First-principles data

Task: estimate the r2SCAN on PBEsol geometries result for random substitution of molybdenum by rhenium in molybdenum in Im$\bar{3}$m (c = 25.0/100 per lattice site).
Answer: electronic density of states at the Fermi energy, N(E$_F$) 0.79 states/(eV atom)

Q: What does DD-r2SCAN give for a complex of substitutional carbon on the oxygen site and a lithium interstitial in α-quartz silica in P3$_2$21 (μ$_{tot}$(q = +2) = 1 μB, μ$_{tot}$(q = +1) = 2 μB, q = +1 in a metastable atomic configuration) (remark: one charge is never the lowest (negative U); the pair isn't bound at some charges; such values missed their lab check)?
A: The E$_{em}$^vert (e⁻ capture, initial q = +2) is 1.43 eV, the vertical optical ionization energy, electron to the conduction band, initial charge state +1 is 7.37 eV, the classical (Franck-Condon) emission energy for radiative hole capture at charge +1 is 3.21 eV and the vertical photoionisation energy for hole release from charge state +2 is 9.15 eV.